- KPt2S3 [R-3m]: r2SCAN+rVV10 mass density 6.46 g cm⁻³, formation energy with respect to competing phases -33 meV/atom, cohesive energy (E_coh) 4.49 eV atom⁻¹ [experiment: KPt2S3 (phase not stated): density 6.44 g/cm³ (288 K)]
- HfTaC2 [Pmmn], no spin: DFT (r2SCAN) mass density 13.57 g cm⁻³, cohesive energy (E_coh) 8.10 eV atom⁻¹, N(E_F) 0.486 per eV per atom [experiment: Ta0.5Hf0.5C (alloy, rock salt, Fm-3m): density 13.6 g/cm³ (X-ray diffraction)]
- P1 Pd1 Sc1 [Pnma, orthorhombic]: DFT (r2SCAN) mass density 6.40 g cm⁻³, formation energy with respect to competing phases -58 meV/atom, cohesive energy (E_coh) 5.17 eV atom⁻¹, N(E_F) 0.03 per eV per atom
- Ba7 Cr1 O36 Ti20 [P1, triclinic]: r2SCAN+U mass density 5.29 g cm⁻³, formation energy with respect to competing phases 101 meV/atom
- In2 O5 Te1 [P2_1/c, monoclinic]: DFT (r2SCAN) mass density 6.18 g cm⁻³, formation energy with respect to competing phases 23 meV/atom, cohesive energy (E_coh) 4.22 eV atom⁻¹
- Ni2 Ta1 Te2 [Pnma, orthorhombic]: r2SCAN+rVV10 mass density 9.27 g cm⁻³, formation energy with respect to competing phases 4 meV/atom, cohesive energy (E_coh) 4.98 eV atom⁻¹, N(E_F) 0.47 per eV per atom
- C2 Cs2 Pd1 [P-3m1, trigonal]: DFT (r2SCAN) mass density 4.46 g cm⁻³, formation energy with respect to competing phases 1 meV/atom, cohesive energy (E_coh) 4.19 eV atom⁻¹
- Fe3Al2Ge [P63/mmc]: DFT (r2SCAN) mass density 6.23 g cm⁻³, formation energy with respect to competing phases 52 meV/atom, cohesive energy (E_coh) 4.32 eV atom⁻¹, N(E_F) 0.33 per eV per atom
- Al4 As3 Sb1 [P-43m, cubic]: r2SCAN+rVV10 mass density 3.89 g cm⁻³, formation energy with respect to competing phases 30 meV/atom, cohesive energy (E_coh) 3.85 eV atom⁻¹
- K16 Na16 O48 Te15 Th1 [P3, trigonal], NSP calculation: DFT (r2SCAN) mass density 3.76 g cm⁻³, cohesive energy (E_coh) 3.81 eV atom⁻¹
- TiNiP [Pnma]: OFR2 mass density 6.23 g cm⁻³, N(E_F) 0.65 per eV per atom
- Cd1 In1 P1 Se1 [Pmn2_1, orthorhombic]: DFT (r2SCAN) mass density 5.15 g cm⁻³, formation energy with respect to competing phases 14 meV/atom, cohesive energy (E_coh) 2.90 eV atom⁻¹
- N4 Y1 Zr3 [Pm-3m, cubic]: DFT (r2SCAN) mass density 6.90 g cm⁻³, formation energy with respect to competing phases 51 meV/atom, cohesive energy (E_coh) 6.95 eV atom⁻¹, N(E_F) 0.28 per eV per atom
- Ga3 Sb3 Sc10 [P-62m, hexagonal]: DFT (r2SCAN) mass density 4.85 g cm⁻³, formation energy with respect to competing phases -4 meV/atom, cohesive energy (E_coh) 4.33 eV atom⁻¹, N(E_F) 0.56 per eV per atom
- Li3Cu7P4 [C2/m]: DFT (r2SCAN) mass density 5.24 g cm⁻³, formation energy with respect to competing phases 25 meV/atom, cohesive energy (E_coh) 3.58 eV atom⁻¹, N(E_F) 0.27 per eV per atom
- B32 In15 Ir32 Si1 [C2/m, monoclinic]: DFT (r2SCAN) mass density 13.66 g cm⁻³, formation energy with respect to competing phases 38 meV/atom, cohesive energy (E_coh) 6.03 eV atom⁻¹, N(E_F) 0.41 per eV per atom
- Al24 Ca15 Cd1 O52 [R3m, rhombohedral]: DFT (r2SCAN) mass density 2.68 g cm⁻³, formation energy with respect to competing phases 40 meV/atom, cohesive energy (E_coh) 6.13 eV atom⁻¹
- Ba7 Ca1 O36 Ti20 [P1, triclinic]: r2SCAN+U mass density 5.31 g cm⁻³, formation energy with respect to competing phases 55 meV/atom
- silver orthosilicate (Ag4SiO4) [P4_2/n, tetragonal]: r2SCAN+rVV10 mass density 6.81 g cm⁻³, formation energy with respect to competing phases -4 meV/atom, cohesive energy (E_coh) 4.34 eV atom⁻¹
- hexagonal GST-147 [P-3m1, trigonal]: r2SCAN+rVV10 mass density 6.35 g cm⁻³, formation energy with respect to competing phases 5 meV/atom, cohesive energy (E_coh) 2.85 eV atom⁻¹ [experiment: density 6.503 g/cm³ (trigonal, calculated from lattice parameters)]
- SiTe [R3m]: optB86b-vdW mass density 5.16 g cm⁻³, formation energy with respect to competing phases 192 meV/atom
- Be3 Co1 [I4/mmm, tetragonal]: DFT (r2SCAN) mass density 4.32 g cm⁻³, formation energy with respect to competing phases 6 meV/atom, N(E_F) 0.31 per eV per atom
- Al4 Nd1 Ni1 [Cmcm, orthorhombic]: DFT (r2SCAN) mass density 4.85 g cm⁻³, formation energy with respect to competing phases 5 meV/atom, N(E_F) 0.33 per eV per atom
- Cu2 Se3 Sn1 Te1 Zn1 [P1, triclinic]: r2SCAN+rVV10 mass density 5.83 g cm⁻³, formation energy with respect to competing phases 26 meV/atom, cohesive energy (E_coh) 3.40 eV atom⁻¹